PET-OMat-S (machine-learned potential) predicts that Al₄AuSi (P4/mmm) has an elastic constant C44 of 43.07 GPa, a Poisson's ratio (Hill average) of 0.333, a longitudinal speed of sound in a polycrystal of 5.172 km/s, a transverse speed of sound in a polycrystal of 2.587 km/s and an elastic Debye temperature of 328.5 K.